{"compound": "wurtzite ZnO(10-10) face after fluorination to 11.9 F atoms per nm²", "system": "surface F atom (bonded to Zn, and to Hf of the adsorbate; 0.3 Å below the adsorbate-free surface's top heavy atom) beside intact adsorbed HfCl4, coverage 0.75 per nm²", "method": "r2SCAN ΔSCF on r2SCAN+rVV10 geometries", "remark": "its lab check passed, but had no case like this; the surface is metastable, as it has a lower form; at best metastable, as a reacted form is lower; a bond of the surface opens", "BE(F 1s) relative to E_vac of the surface prior to adsorption (single-line experimental calibration) [eV]": 692.10}
{"compound": "clean (101) face of TiO2 in the anatase structure", "system": "F atom (bonded to C, and to Ti of the surface) of intact adsorbed octafluorocyclobutane, coverage 0.86 per nm²", "method": "r2SCAN ΔSCF on r2SCAN+rVV10 geometries", "remark": "its lab check passed, but had no case like this", "BE(F 1s) relative to E_vac of the surface prior to adsorption (single-line experimental calibration) [eV]": 694.03}
{"compound": "(0001)-oriented 4H-SiC with a single OH attached to every outermost silicon atom", "system": "F atom (in F5W; bonded to W; accepting an H bond from O; one of 4 alike) of the adsorbed product of the step O-H* + WF6 → O-WF5* + HF, coverage 1.02 per nm²", "method": "r2SCAN ΔSCF on r2SCAN+rVV10 geometries", "remark": "its lab check passed, but had no case like this; an idealized termination; the product may have lower forms; less sure, as electrons probably drifted into a level that the hole pulls down", "BE(F 1s) relative to E_vac of the surface prior to adsorption (single-line experimental calibration) [eV]": 690.86}
{"compound": "α-cristobalite SiO2(101) surface with 4.9 F atoms per nm²", "system": "surface F atom (bonded to Si, and to Ta of the adsorbate; 0.5 Å below the adsorbate-free surface's top heavy atom) beside intact adsorbed TaCl5, coverage 0.61 per nm²", "method": "PBEsol ΔSCF on r2SCAN+rVV10 geometries", "remark": "its lab check passed, but had no case like this", "BE(F 1s) relative to E_vac of the surface prior to adsorption (single-line experimental calibration) [eV]": 693.59}
{"compound": "Si(111), with one CH3 on each top Si atom", "system": "F atom (bonded to C of the surface) of reacted ClF3 (split into ClF (with no bond to the surface), CH3F (with CH3 from the slab, with no bond to the surface) and F (on Si)), coverage 0.87 per nm²", "method": "PBEsol ΔSCF on r2SCAN+rVV10 geometries", "remark": "other products may be lower; less sure, as electrons probably drifted into a level that the hole pulls down", "BE(F 1s) relative to E_vac of the surface prior to adsorption (single-line experimental calibration) [eV]": 691.55}
{"compound": "amorphous HfO2 with 6.7 F per nm²", "system": "F atom (bonded to Hf of the surface) of reacted HF (split into F (on Hf) and H (on O)), coverage 0.84 per nm²", "method": "r2SCAN ΔSCF on r2SCAN+rVV10 geometries", "remark": "its lab check passed, but had no case like this; one small patch, and a learned potential made the glass; the surface is metastable, as it has a lower form; other products may be lower", "BE(F 1s) relative to E_vac of the surface prior to adsorption (single-line experimental calibration) [eV]": 689.40}
{"compound": "GaN(10-10), with one F on each top Ga and one H on each top N", "system": "surface F atom (bonded to Ga, and to Mo of the adsorbate; level with the adsorbate-free surface's top heavy atom) beside reacted MoO2Cl2 (turned into Cl2FMoO2 (with F from the slab, on F and Ga)), coverage 1.01 per nm²", "method": "PBEsol ΔSCF on r2SCAN+rVV10 geometries", "remark": "its lab check passed, but had no case like this; other products may be lower", "BE(F 1s) relative to E_vac of the surface prior to adsorption (single-line experimental calibration) [eV]": 690.97}
{"compound": "zb-ZnS(110) with one H2S per outermost Zn, 1/3 dissociated into SH + H", "system": "F atom (in F5W; bonded to W; F-W 1.86 Å; one of 4 alike) of the adsorbed product of the step S-H* + WF6 → S-WF5* + HF, coverage 0.82 per nm²", "method": "PBEsol ΔSCF on r2SCAN+rVV10 geometries", "remark": "its lab check passed, but had no case like this; the surface is metastable, as it has a lower form; the product may have lower forms; less sure, as electrons probably drifted into a level that the hole pulls down", "BE(F 1s) relative to E_vac of the surface prior to adsorption (single-line experimental calibration) [eV]": 689.95}
{"compound": "clean Cu2O(111) surface", "system": "F atom (in C2F3O2; bonded to C; one of 3 alike) of reacted CF3COOH (split into C2F3O2 (on Cu) and H (on O)), coverage 0.81 per nm²", "method": "HSE06 ΔSCF on r2SCAN+rVV10 geometries", "remark": "its lab check passed, but had no case like this; another termination may be more stable; the surface is metastable, as it has a lower form; includes a rearrangement of the slab; other products may be lower; less sure, as electrons probably drifted into a level that the hole pulls down", "BE(F 1s) relative to E_vac of the surface prior to adsorption (single-line experimental calibration) [eV]": 692.90}
{"compound": "bare (010) surface of NiSi (space group Pnma, b < a and b < c)", "system": "F atom (bonded to Ta, and to Si of the surface) of intact adsorbed TaF5, coverage 0.89 per nm²", "method": "RPBE ΔSCF on r2SCAN+rVV10 geometries", "remark": "its lab check passed, but had no case like this; the thin slab distorts; the surface is metastable, as it has a lower form; partly dissociated, with a bond stretched by over 18%; at best metastable, as a reacted form is lower", "F 1s core-level binding energy (CLBE, Fermi-level reference, aligned to one measured peak) [eV]": 685.98}
{"compound": "bare C54-TiSi2(001)", "system": "F atom (bonded to C, and to Ti of the surface; one of 2 alike) of intact adsorbed CF2, coverage 0.64 per nm²", "method": "PBEsol ΔSCF on r2SCAN+rVV10 geometries", "remark": "its lab check passed, but had no case like this; the thin slab distorts; the surface is metastable, as it has a lower form; at best metastable, as a reacted form is lower", "F 1s core-level binding energy (CLBE, Fermi-level reference, aligned to one measured peak) [eV]": 686.13}
{"compound": "clean (111) surface of palladium", "system": "F atom (in F5W; bonded to W; F-W 1.87 Å) of the adsorbed product of the step WF6 → WF5* + F*, coverage 0.95 per nm²", "method": "PBEsol ΔSCF on r2SCAN+rVV10 geometries", "remark": "its lab check passed, but had no case like this; the product may have lower forms; a charge-transfer final state, so the main line may lie higher", "F 1s core-level binding energy (CLBE, Fermi-level reference, aligned to one measured peak) [eV]": 683.37}
{"compound": "amorphous SiO2 on an amorphous InGaZnO4 substrate (structural model 2)", "system": "added F atom (bonded to 1 Si at 1.62 Å; 0.3 Å into the amorphous InGaZnO4 from the interface) at an O vacancy with added H and F (charge +2; 0.9 Å into the amorphous InGaZnO4 from the interface) in a stack", "method": "PBEsol ΔSCF on HSE06 geometries", "remark": "atoms' shifts narrowly missed their lab check; one small model of the interface", "F 1s core level to amorphous InGaZnO4 VBM energy separation (calibrated to one measured peak) [eV]": 686.27}
{"compound": "adsorbate-free CoSi2(111) cut to expose an intact Si-Co-Si sandwich layer", "system": "F atom (bonded to Mo; 3.7 Å above the adsorbate-free surface's top heavy atom; one of 2 alike) of intact adsorbed MoF6, coverage 0.91 per nm²", "method": "RPBE ΔSCF on r2SCAN+rVV10 geometries", "remark": "its lab check passed, but had no case like this; partly dissociated, with a bond stretched by over 18%; at best metastable, as a reacted form is lower", "F 1s core-level binding energy (CLBE, Fermi-level reference, aligned to one measured peak) [eV]": 683.60}
{"compound": "Si4O5N2 on Si(001)", "system": "added F atom (bonded to 1 Si at 1.58 Å; 3.9 Å into the amorphous Si4O5N2 from the interface) at an O vacancy with added F (charge -1; 2.1 Å into the amorphous Si4O5N2 from the interface) in a stack", "method": "HSE06 ΔSCF", "remark": "atoms' shifts narrowly missed their lab check; one small model of the interface", "F 1s peak position in binding energy (zero at the Si VBM, one-point experimental calibration) [eV]": 685.39}
{"compound": "clean (111) surface of iridium", "system": "F atom (in F5W; bonded to W; F-W 1.83 Å; one of 2 alike) of the adsorbed product of the step WF6 → WF5* + F*, coverage 0.98 per nm²", "method": "r2SCAN ΔSCF on r2SCAN+rVV10 geometries", "remark": "its lab check passed, but had no case like this; the product may have lower forms", "F 1s core-level binding energy (CLBE, Fermi-level reference, aligned to one measured peak) [eV]": 684.42}